asymmetric 43.2° grain boundary (5 -8 4)/(-10 -2 1) (Σ35) in fcc Cu | RPBE (remark: not checked against measurements) | grain boundary energy (γgb) 0.84 J m-2